| Crystal | Symmetry | Theory | Result |
|---|---|---|---|
| tetragonal ScZr2TaO | P4/mmm | r²SCAN | unscreened plasma energy of free electrons 4.46 eV; lowest plasmon 8.78 eV; plasmonic quality −ε1/ε2 at 633 nm 0.13; sunlight absorbed by an opaque piece 39 %; daylight through a 10 nm film 20 %; width of hyperbolic range 0.00 eV |
| tetragonal MnAg3Au4 | I4/mmm | r²SCAN | unscreened plasma energy of free electrons 7.54 eV; least unscreened plasma energy over polarisations 6.78 eV; plasmonic quality −ε1/ε2 at 633 nm 1.7; sunlight absorbed by an opaque piece 24 %; daylight through a 10 nm film 42 %; width of hyperbolic range 0.00 eV |
| rhombohedral LaRhIr2 | R-3m | r²SCAN | unscreened plasma energy of free electrons 3.28 eV; least unscreened plasma energy over polarisations 3.07 eV; lowest plasmon 10.62 eV; plasmonic quality −ε1/ε2 at 633 nm 0.17; sunlight absorbed by an opaque piece 35 %; daylight through a 10 nm film 15 % |
| orthorhombic Zr3Ni2Si3 | Cmcm | r²SCAN | unscreened plasma energy of free electrons 3.15 eV; least unscreened plasma energy over polarisations 2.53 eV; lowest plasmon 18.29 eV; sunlight absorbed by an opaque piece 49 %; daylight through a 10 nm film 25 %; width of hyperbolic range 0.00 eV |
| orthorhombic HfIr | Cmcm | r²SCAN | unscreened plasma energy of free electrons 4.02 eV; least unscreened plasma energy over polarisations 1.93 eV; lowest plasmon 14.40 eV; sunlight absorbed by an opaque piece 45 %; daylight through a 10 nm film 23 %; width of hyperbolic range 0.31 eV |
| monoclinic Y4AgTe2Se | P2/m | r2SCAN+rVV10 | unscreened plasma energy of free electrons 2.79 eV; least unscreened plasma energy over polarisations 2.37 eV; lowest plasmon 15.03 eV; sunlight absorbed by an opaque piece 55 %; daylight through a 10 nm film 52 %; width of hyperbolic range 0.00 eV |
| orthorhombic Sc2Pt3Si5 | Ibam | r²SCAN | unscreened plasma energy of free electrons 2.62 eV; least unscreened plasma energy over polarisations 1.88 eV; lowest plasmon 19.11 eV; sunlight absorbed by an opaque piece 47 %; daylight through a 10 nm film 23 %; width of hyperbolic range 0.00 eV |
| cubic Lu4PdGa12 | Im-3m | r²SCAN | unscreened plasma energy of free electrons 3.62 eV; lowest plasmon 14.51 eV; plasmonic quality −ε1/ε2 at 633 nm 0.24; sunlight absorbed by an opaque piece 32 %; daylight through a 10 nm film 15 %; mean interband ε2 from 800 to 2500 nm 66 |
| tetragonal BaHg3Sb | I4mm | r2SCAN+rVV10 | unscreened plasma energy of free electrons 3.50 eV; least unscreened plasma energy over polarisations 2.80 eV; lowest plasmon 9.50 eV; sunlight absorbed by an opaque piece 47 %; daylight through a 10 nm film 21 %; width of hyperbolic range 0.10 eV |
| tetragonal EuC2 | I4/mmm | r²SCAN | unscreened plasma energy of free electrons 1.36 eV; least unscreened plasma energy over polarisations 1.09 eV; lowest plasmon 12.05 eV; sunlight absorbed by an opaque piece 67 %; daylight through a 10 nm film 81 %; width of hyperbolic range 0.00 eV |
| tetragonal Nb2Ni2Zn | P4/mbm | r²SCAN | unscreened plasma energy of free electrons 3.40 eV; least unscreened plasma energy over polarisations 3.29 eV; lowest plasmon 16.33 eV; sunlight absorbed by an opaque piece 41 %; daylight through a 10 nm film 15 %; width of hyperbolic range 0.00 eV |
| tetragonal Li4Ca5Pt4 | I4/m | r²SCAN | unscreened plasma energy of free electrons 2.66 eV; least unscreened plasma energy over polarisations 2.46 eV; lowest plasmon 7.48 eV; plasmonic quality −ε1/ε2 at 633 nm 0.47; sunlight absorbed by an opaque piece 44 %; daylight through a 10 nm film 43 % |
| tetragonal MgPd7As2 | I4/mmm | r²SCAN | unscreened plasma energy of free electrons 4.20 eV; least unscreened plasma energy over polarisations 4.07 eV; plasmonic quality −ε1/ε2 at 633 nm 0.37; sunlight absorbed by an opaque piece 39 %; daylight through a 10 nm film 27 %; width of hyperbolic range 0.00 eV |
| Ba3Ta2N5F2 | I4/mmm | r²SCAN | unscreened plasma energy of free electrons 2.15 eV; least unscreened plasma energy over polarisations 0.05 eV; lowest plasmon 13.09 eV; interband onset 0.88 eV; sunlight absorbed by an opaque piece 76 %; daylight through a 10 nm film 66 % |
| Heusler Co2FeSn | - | r²SCAN | unscreened plasma energy of free electrons 6.06 eV; lowest plasmon 1.14 eV; width of clear window above plasmon 0.07 eV; plasmonic quality −ε1/ε2 at 633 nm 0.24; sunlight absorbed by an opaque piece 41 %; daylight through a 10 nm film 27 % |
| rhombohedral Sc4IrCu3 | R-3m | r²SCAN | unscreened plasma energy of free electrons 4.41 eV; lowest plasmon 13.65 eV; plasmonic quality −ε1/ε2 at 633 nm 0.17; sunlight absorbed by an opaque piece 43 %; daylight through a 10 nm film 44 %; width of hyperbolic range 0.00 eV |